crystal	symmetry	system	theory	remark	effective mass of electrons [mₑ]	lab value
TiSiC2	Pmc21	-	WC	-	1.08	-
YSI	Pmmn	sheet, 2 layers	HISS	doubtful	0.53	-
PtSe2Br2	C2/m	-	r2SCAN+D3(BJ)	doubtful	1.21	-
Zr4Pd4SnGeSi2	Pm	-	r2SCAN+rVV10	-	0.65	-
InGaTeS5	P1	-	mBJ	doubtful	1.37	-
rock-salt BaO	Fm-3m	-	vdW-DF-C09	-	0.47	BaO (phase not stated): electron mass = 0.86 m_e (500 to 700 K, polaron, Hall mobility)
Mg2BrI3	Pm	-	r2SCAN+D3(BJ)	-	0.56	-
MgCd2SSe2	P3m1	-	r2SCAN	-	0.22	-
Sr4Cu4SOSe2F4	I4mm	-	r2SCAN+D4	-	0.36	-
Pb4SSe3	P21/m	-	WC	doubtful	0.12	-
9R-BaSiO3	-	-	r2SCAN	-	0.42	-
AgAl3As2Te2	P-4m2	-	PBEsol	-	0.38	-
Pb3SrO4	Cmmm	-	r2SCAN	doubtful: the gap is so narrow that the bands may be inverted	0.10	-
MgGeO3 ilmenite	-	-	r2SCAN	-	0.36	-
SbSeCl	P21/m	-	r2SCAN+D3(BJ)	doubtful: it relaxed to a cell whose proportions differ from the given one's by over 8%	0.39	-
Ir2P3N	P21	-	N12	-	1.61	-
Ca3MgSO3	Amm2	-	r2SCAN	doubtful	0.59	-
Ra2SrCd6As6	P-31m	-	TASK	-	0.15	-
Cs2KRhCl6	Fm-3m	-	r2SCAN	-	0.97	-
Cu2ZrS3	P21/m	-	BEEF-vdW	-	0.77	-
MgZnGeO4	Imma	-	HSE06	-	0.30	-
B8P2As2Bi3Sb	Pm	-	r2SCAN	doubtful	0.32	-
BeZn3SeTe3	Cm	-	PBEsol+D3(BJ)+U	-	0.15	-
Mn2CuAs2O8	P-1	-	HSE12	doubtful	4.98	-